Computed values

With r2SCAN, we obtain for Ba6CaNi2O18W3 in P-3m1 a largest atomic moment of 1.62 μB, a magnetisation of 0.00 T and a lead of parallel spins over the best other order of -11 meV per magnetic atom.
Calculations on Li3NbS4 in P-43m with r2SCAN yield a formation energy of -1.31 eV/atom.
Calculations on K12Ti11RuS30 in P1 with r²SCANh yield a net magnetic moment of 0.00 μB/atom.
With r2SCAN, we obtain for a neutral In vacancy in Mg2InN in P63/mmc (In-rich) a formation energy of 0.44 eV.